Crystal; Space group; Case; Method; Remark; Migration barrier (in all three dimensions) [eV]; Top of the highest hop in which the guest moves (above the lowest guest-vacancy pair) [eV]
OsAl; Pm-3m; Ga migration by the vacancy mechanism, on Os's site, paired with a vacancy of Os; r²SCAN; "not checked against measurements; an upper bound; activation energies built on it missed their lab check"; 3.12; 2.45